Computed values

DFT (r2SCAN) gives HfZnAl [Imma] (remark: the magnetic order is undecided) a net spin moment of 0.00 μB per atom.
DFT (r2SCAN) predicts that Lu8AgGe3O20 [P1] (remark: the magnetic order is undecided) has a net spin moment of 0.00 μB per atom.
r²SCAN+rVV10 predicts that Sm3TaO4Br6 [P63/m] (remark: 4f moments left out) has a net spin moment of 0.00 μB per atom.
hybrid DFT (HSE06) predicts that Ba4Ta2O9 [P-62m] has a net spin moment of 0.00 μB per atom.
DFT (r2SCAN) predicts that Ba8BiRh7F40 [P-1] has a net spin moment of 0.00 μB per atom.
HSEsol gives Mg8Sn8Sb15S [C2] a net spin moment of 0.00 μB per atom.
DFT (r2SCAN) predicts that Pd4In3 [R-3] has a net spin moment of 0.00 μB per atom.
r²SCAN+rVV10 gives OsSb16Si16Te47 [P1] a net spin moment of 0.00 μB per atom.
DFT (LDA) gives LaPd3Pt2 [Cmmm] a net spin moment of 0.00 μB per atom.
DFT (r2SCAN) predicts that Zr3ZnO [Cmcm] has a net spin moment of 0.00 μB per atom.
r²SCAN+rVV10 predicts that C6H4B2O4 [Pbca] has a net spin moment of 0.00 μB per atom.
DFT (r2SCAN) gives calcium hafnate (CaHfO3) [R-3] a net spin moment of 0.00 μB per atom.